At the r2SCAN on HSE06 geometries level, Re on Si's site in beta-Si3N4 (P63/m) (charge 0, spin 1/2, about Cs symmetry, nucleus: Si with 4 N at 1.71 to 1.75 Å, 2.98 Å from the atom with the most spin, mean of 2 alike) (remark: the isotropic part lacks core polarization) shows an A_iso(²⁹Si) of -1.24 MHz and an anisotropic ²⁹Si hyperfine constant b (A∥ = a + 2b) of -1.02 MHz.
At the HSE06 level, nitrogen substituting for oxygen (N_O) in ordered Hf0.5Zr0.5O2 (Pc) (O position, neighbour shell 2 Hf + 2 Zr averaging 2.19 Å, spin moment 1 μB at q = 0, 0 μB at q = -1, metastable at q = 0) (remark: one charge is never the lowest (negative U)) shows a (0/−) acceptor level above the valence band of 1.52 eV and a (0/−) acceptor level below the conduction band of 4.10 eV.
According to HSE06 ΔSCF on r2SCAN+rVV10 geometries, a surface Al atom (bonded to 3 N, and to B of the adsorbate; level with the adsorbate-free surface's top heavy atom) beside reacted B2H6 (rearranged) on clean (10-10) surface of AlN (adsorption density 1.08 nm⁻²) (remark: its lab check passed, but had no case like this; other products may be lower) has a XPS chemical shift of Al 2p3/2 from the substrate component of 1.46 eV.
At the detailed balance with unit sticking on r2SCAN+rVV10//rev-vdW-DF2 level, CH3NCH2/RuAl(110) with mixed Al/Ru termination (remark: the same calculation in rev-vdW-DF2 missed its lab check on binding energies; the slab's lower magnetic state isn't used) shows a log10(kd/s⁻¹) for desorption at 200 °C of -4.8, a log10(kd/s⁻¹) for desorption at 300 °C of -0.8 and a log10(kd/s⁻¹) for desorption at 400 °C of 1.9.
At the ωB97X-D3(BJ) level, the homogeneous gas reaction Ta(CH3O)5 + H → Ta(CH3O)4(HCHO) + H2 (abstraction by H) shows a length of the reacting C–H bond in the first reactant of 1.10 Å, a C–H Mayer bond order in the first reactant (reacting bond) of 0.96, a q(Ta) (Hirshfeld, reactant 1) of 0.87 e and a reaction-centre C charge in the first reactant by Hirshfeld partitioning of -0.03 e.
At the r2SCAN level, amorphous indium silicon zinc oxide (In:Si:Zn = 3:1:2 in atomic ratio) with interstitial hydrogen (defect charge -1, three Zn–H bonds of 1.56, 1.86 and 1.98 Å, nearest O at 2.28 Å from H) (remark: a learned potential made the glass; this method's wavenumbers just missed their lab check) shows a maximum harmonic vibrational wavenumber of H of 1808 cm-1 and a QTAIM charge of H of -0.39 e.
According to r2SCAN+rVV10 on r2SCAN geometries, the recoil ejection of H from the surface of initially bare Mo(110), then modified (added H: 7.2 per nm²) (kick along the outward normal to the H atom, which has 3 H-Mo bonds to the surface and is outermost, 0.84 nm² cell at 0 K) (remark: the same calculation in r2SCAN missed its lab check on differences between elements' cohesive energies) has an energy cost of removing a neutral hydrogen atom with all atomic positions fixed of 3.25 eV.
At the HSE06 (partly with r2SCAN force constants) + T-matrix and Boltzmann transport level, titanium substituting for carbon (Ti_C) in 3C-carborundum (F-43m) (1×10²⁰ defects per cm³, +1 charge state, spin 1/2, Ti relaxed to an interstitial-like position next to its vacated site, excluding scattering by free carriers) (remark: the same calculation in r2SCAN missed its lab check on dopants that give free carriers; the defect's scattering is probably a little low; leaves out scattering by the defect's spin or reorientation; may not be converged in the phonon mesh; from a small supercell, whose images affect the defect strongly) shows a phonon thermal conductivity at 300 K with defect-induced force-constant changes but no mass difference of 220 W/m·K.
At the rev-vdW-DF2//r2SCAN+rVV10 level, the reaction I(g) → I(surface) on I/Rh(100) with 3.5 I atoms nm⁻² adsorbed on the originally clean surface (A = 1.15 nm² per surface cell) (remark: r2SCAN+rVV10 missed its lab check; r2SCAN+rVV10's magnetism here may be an artefact) shows a mean energy of reaction for building up this coverage from zero of -3.77 eV.
At the rev-vdW-DF2 level, the reaction Ir(cod)(Cp)* → Ir(cyclo[CCH2CH2CHCHCH2CH2CH])(Cp)* + H* on Ir(211) precovered with 1.6 (Cp) per nm² (1.82 nm² cell, cod: 1,5-cyclooctadiene) (remark: this method missed its lab check on clean surfaces' barriers; the barrier may be far too high, as the path may not begin at the reactant's lowest pose; any barrier to entering the layer is left out) shows a transition-state energy relative to the gas-phase reactant of -2.24 eV.
According to r2SCAN+rVV10, the band of the symmetric C-H stretch of CH3 bonded to N (6 modes per cell) at the reacting site after the step C-H* + Hf(NMe2)4 → C-Hf(NMe2)3* + HNMe2 on diamond(111), with one H on each top C atom (0.9 nm² cell) (remark: not checked against measurements; the product may have lower forms) has an IR intensity per cell from the dynamic dipole normal to the surface of 17 km/mol.
At the RPBE//rev-vdW-DF2 level, the surface reaction CCHCHO(ads) + O(ads) → CCHCO(ads) + OH(ads) on Pt(111) (remark: not checked against measurements) shows a reaction energy with each species adsorbed separately of -0.49 eV.
At the rev-vdW-DF2 level, the reaction Al(N(CH3)2)(EtCp)* → Al(EtCp)* + N(CH3)2* on Al-terminated Ni2Al3(10-11) shows a breaking Al-N bond distance at the TS of 2.90 Å, a ν‡ (magnitude of the imaginary frequency, fixed slab) of 157 cm-1, a transition-state net Bader charge of the adsorbate of -2.09 e and a zero-point energy correction to the forward activation energy of -0.04 eV.
At the r2SCAN on r2SCAN+rVV10 geometries level, a C atom (bonded to 2 H, O and C) of intact adsorbed BuOH on hydroxylated m-ZrO2(-111) slab with 4.5 bridge-bonded OH per nm² of surface (adsorption density 0.75 nm⁻²) (remark: a bond of the surface opens) shows a Bader charge on C in the ground state of 0.49 e, a Q_Bader of C (final state, incl. core-hole charge) of -0.57 e and a number of electrons gained by the adsorbate on core-hole formation from Bader analysis, which overestimates the charge transfer of 0.16.
According to r2SCAN, Ti migration by the interstitial mechanism in wurtzite BeO (P63mc) (path: the lowest for long-range travel within one plane, charge +2) (remark: the supercell may bias an open shell's anisotropy; not checked against measurements) has a rate of change of the diffusion barrier with equibiaxial tensile strain in the (001) plane of 82 meV/%, a min. dE_m/dε over orientations (uniaxial stress ∥ [100], tensile ε > 0) of -20 meV/% and a maximum strain derivative of the migration barrier over orientations, uniaxial stress along [100] (tensile strain positive) of 70 meV/%.
According to rev-vdW-DF2, the reaction AlI3* → AlI2* + I* on Al-terminated γ-TiAl(110) precovered with 3.7 CH3CH(CH3)O per nm² (lateral cell area: 1.37 nm²) (remark: this method missed its lab check on clean surfaces' barriers; the surface itself rearranges; the layer rearranges into a higher form than its reference, and a lower one may exist; it may split as it lands; the saddle has no imaginary mode on a rigid slab; the search may have missed a lower arrangement of the layer; the barrier may be too low, as DFT didn't follow the whole path; an earlier saddle may be higher) has a reaction barrier measured from the adsorbed reactant of 0.24 eV.
At the r2SCAN+rVV10 with HSE06 band edges level, palladium substituting for aluminum (Pd_Al) in aluminium antimonide (F-43m) (remark: a charge may not be stable; a further charge may be stable) shows a lowest stable charge state q of -3 e.
According to HSE06 on r2SCAN geometries, a Ga atom (bonded to 4 O; 2.77 Å from the defect) at interstitial H (charge +1; as a hydroxyl; nearest metals In at 2.6 Å, In at 2.6 Å, In at 2.8 Å, Ga at 2.8 Å and Ga at 3.0 Å) in a-InGaO (In:Ga = 2:1) (remark: such values missed their lab check; a learned potential made the glass) has a ⁷¹Ga quadrupole coupling C_Q (eQV_zz/h) of -14.9 MHz.
At the optB88-vdW//rev-vdW-DF2 level, the reaction Cu(P(CH3)3)(acac)* → Cu(P(CH3)3)* + acac* on Al-terminated θ-CuAl2(001) precovered with 10.9 Al per nm² (1.83 nm² cell, acac: acetylacetonate) (remark: the same calculation in rev-vdW-DF2 missed its lab check on clean surfaces' barriers; the saddle has no imaginary mode on a rigid slab; an earlier saddle may be higher; it binds differently on the clean surface; the clean surface's cell may differ in width; the clean surface's value is doubtful; the top lies below the separated reactants or products) shows a change in apparent activation energy relative to the clean surface, both measured from the gas phase of 0.51 eV.
At the r2SCAN ΔSCF level, a Ga atom (with a share of the trapped electrons; neighbours O at 1.89, 1.94 and 2.01 Å; nearest metal Zn at 2.47 Å; 1.8 Å from the defect) at an O vacancy holding one H (charge -1; as H on metal; the missing O was bonded to 1 In, 1 Ga and 1 Zn; nearest metals Zn at 1.5 Å, Ga at 1.8 Å, In at 2.0 Å, Ga at 2.7 Å and Zn at 3.5 Å) in amorphous In-Ga-Zn-O (In:Ga:Zn = 2:1:1) (remark: not checked against measurements; a learned potential made the glass; the structure isn't a minimum in HSE06; it may ionize in a larger cell; metals trap two of the electrons, and in HSE06 such forms are almost never as stable as charge +1; without the cell's charged background, about 0.2 eV higher per unit of positive charge) shows a Ga 2p BE shift vs. mean Ga BE of the defect-free film of -0.40 eV.
According to harmonic transition-state theory on RPBE//rev-vdW-DF2, the dissociation of adsorbed SiClF3 into adsorbed SiF3 and adsorbed Cl on the Si-terminated (021) surface of ZrSi2 (c < a < b setting) (remark: DFT didn't follow the whole path) has a lg(k_rev/s⁻¹) at 300 °C, site-normalised, unit coverages of -6.1 and a log10 of the reactive uptake coefficient per gas-surface collision at T = 300 °C of -15.1.
At the r2SCAN level, an O atom (neighbours Ga at 1.96 Å (which has 4 O), Ga at 1.98 Å (5 O), Ga at 2.07 Å (6 O), In at 2.28 Å (5 O); 2.75 Å from the defect) at an O vacancy holding one H (charge 0; as H on metal; the missing O was bonded to 3 Ga; nearest metals Ga at 1.8 Å, Ga at 2.1 Å, Ga at 2.1 Å, In at 3.2 Å and Ga at 3.4 Å) in a-InGaO (In:Ga = 1:5) (remark: a learned potential made the glass; it may ionize in a larger cell; this form is never the stable one in HSE06) shows a site-projected s spin magnetisation (PAW sphere) of 0.006 electrons and an α minus β p-electron population in the atom's PAW sphere of 0.034 electrons.
According to LAK on r2SCAN geometries, an O atom (bonded to 2 In and 1 Ga; 2.42 Å from the defect) at an O vacancy with two H 3.6 and 3.9 Å away (charge +2; as one H on metal and a hydroxyl; the missing O was bonded to 1 In and 3 Zn; the metals nearest to the vacant site are Zn at 1.7 Å, Zn at 2.2 Å, Zn at 2.2 Å, In at 2.5 Å and Zn at 3.0 Å) in amorphous In-Ga-Zn-O (In:Ga:Zn = 2:1:3) (remark: such values missed their lab check; a learned potential made the glass) has a ¹⁷O quadrupole coupling C_Q (eQV_zz/h) of 4.60 MHz.
According to r2SCAN+rVV10, one O2 molecule on free-standing monolayer h-BN with a triangular 16-atom hole (ten B and six N) whose 12 rim atoms are replaced by O (in its physisorption well on the upper side, the relaxed defect's two sides differing and one being called the upper) has a calculated Eg at Γ (112-atom periodic sheet) of 3.38 eV.
According to HSE06, the zinc–magnesium complex (Zn_In–Mg_In) in bixbyite indium sesquioxide (Ia-3) (charge -1, spin 1/2, on the In site with 6 O at a mean 2.18 Å and the In site with 6 O at a mean 2.19 Å, about C1 symmetry, nucleus: O with 4 In at 2.15 to 2.25 Å, 2.71 Å from the atom with the most spin) (remark: this charge is never the stable one) has a net p-electron spin within the atom's projector augmented-wave sphere of 0.047 electrons.
According to PW6B95-D3(BJ)//ωB97X-D3(BJ), the association complex formed by SnCl2 and SiH2I2 in the gas phase before they exchange ligands to yield SnClI and SiH2ClI (total electron spin 0) (remark: not checked against measurements) has an enthalpy relative to the separated reactants at 298 K of -36.2 kJ mol⁻¹.
According to RPBE on rescaled r2SCAN geometries, oxygen trapped by the molybdenum vacancy in molybdenum monophosphide (P-6m2) (O neighboring 2 Mo and 4 P, vacancy creation included, reference states: O2(g) for added O, elemental molybdenum for removed Mo) (remark: not checked against measurements) has a solution energy E_sol excluding zero-point energy of 1.85 eV and a ΔE_sol (with r2SCAN ZPE correction) of 1.88 eV.
According to RPBE on r2SCAN geometries, substitutional Sn on the Mo site in amorphous MoN (sample mean, one value per site) (remark: not checked against measurements; a learned potential made the glass; other atoms move most in some hops; sites were chosen for an easy hop of the host's atom) has a ΔE‡ for the hop into a neighboring Mo vacancy of 0.49 eV.
At the r2SCAN+rVV10 level, a C atom (in a molecule with no bond to the surface; bonded to 2 H, N and C; one of 4 alike) of intact adsorbed Zr(NEtMe)4 on hydroxylated α-cristobalite SiO2(101) (single silanols, 4.9 OH/nm²) (adsorption density 0.61 nm⁻²) (remark: at best metastable, as a reacted form is lower) shows a length of the shortest carbon–hydrogen bond of 1.09 Å, a maximum bond distance r_max(C–H) of 1.10 Å, a C–N bond length of 1.45 Å, an interatomic distance between bonded C atoms of 1.53 Å and a vertical distance above the highest heavy atom of the adsorbate-free surface of 3.8 Å.
According to RPBE, an ordered substitutional alloy with Be occupying 1/8 of the In sites in indium(III) phosphide (F-43m) (F-43m In7BeP8 cell, zero net charge, (111)[11-2] shear deformation with all other strains free to relax) has a shear component of the Cauchy stress at an imposed shear strain of 21% of 3.47 GPa, a shear component of the Cauchy stress at an imposed shear strain of 24.5% of 3.80 GPa, a shear component of the Cauchy stress at an imposed shear strain of 28% of 4.07 GPa, a shear component of the Cauchy stress at an imposed shear strain of 31.5% of 4.27 GPa, a shear component of the Cauchy stress at an imposed shear strain of 35% of 4.45 GPa and a shear component of the Cauchy stress at an imposed shear strain of 38.5% of 4.55 GPa.
At the r2SCAN+rVV10//rev-vdW-DF2 level, cleavage of hydrogen from surface-bound CH3C(C)CH2, with CH3C(C)CH and H both staying adsorbed, on Mo5Si3(110) terminated by silicon (remark: the same calculation in rev-vdW-DF2 missed its lab check) shows a reaction barrier measured from the adsorbed reactant of 1.38 eV.
At the HSE06 on r2SCAN geometries level, an O atom (bonded to 2 Ga and 1 Zn; 2.12 Å from the defect) at interstitial H (charge +1; as a hydroxyl; nearest metals Zn at 2.4 Å, Ga at 2.4 Å, Ga at 2.5 Å, Zn at 2.6 Å and Ga at 2.7 Å) in a-GaZnO (Ga:Zn = 2:1) (remark: such values missed their lab check; a learned potential made the glass) shows a ¹⁷O quadrupole coupling C_Q (eQV_zz/h) of 4.87 MHz.